Simulation summary

| compound | system | method | remark | result |
|---|---|---|---|---|
| α-cristobalite SiO₂(101) surface with 4.9 single silanol groups/nm² | reaction O-SiH2I* + NH2 → O-SiHI* + NH3 (hydrogen abstraction by a radical; following O-H* + SiH2I2 → O-SiH2I* + HI; the grafted Si is bonded to one O of the surface), 1.63 nm² supercell | r2SCAN+rVV10 | - | calculated thin-slab band gap including surface states before the reaction 5.65 eV; calculated E_LUMO − E_HOMO of the thin slab in the TS configuration (surface states counted) 2.42 eV; calculated E_LUMO − E_HOMO of the thin slab after the step (surface states counted, any volatile product removed) 2.24 eV |
| H-Si(111) surface with each top Si atom singly terminated | etch step (*Si)3Si• + PF5(g) → (*Si)3SiF + PF4(g) (the dangling bond taking F from PF5), 1.15 nm² surface cell | HSE06-D3(BJ)//r2SCAN+rVV10 | its k-points omit Γ, so the gap may be too wide | calculated band gap of the thin slab before the reaction step, including surface states 1.49 eV; slab valence band maximum (VBM) including surface states, relative to vacuum, before reaction -5.30 eV; E_LUMO − E_vac of the slab before reaction -3.80 eV; calculated thin-slab energy gap at the reaction saddle point, taking surface states into account 0.99 eV; calculated post-step slab gap (thin slab, incl. surface states, free of gaseous products) 1.84 eV; slab HOMO energy vs. vacuum after reaction, with any gas-phase product removed -5.50 eV |
| a-Si₃N₄ (NH₂ areal density = 4.3 nm⁻², NH areal density = 4.3 nm⁻²) | etch step (*N)2Si(OH)2 + H2O(g) → (*N)Si(OH)3 + *NH (H2O breaking the Si-N back bond; once the site has reacted with 1 H2O), at the Si atom initially bonded to two O (1.63, 1.66 Å) and two N (1.75, 1.79 Å), 1.75 Å bond cleaved, 1.16 nm² surface cell | HSE06-D3(BJ)//r2SCAN+rVV10 | its edge-sharing tetrahedra may be unusually reactive; one patch of a glass that a learned potential made; one site of one small amorphous model; the surface is metastable, as it has a lower form | calculated bandgap of the thin slab with surface states in the adsorbed-product configuration 4.76 eV |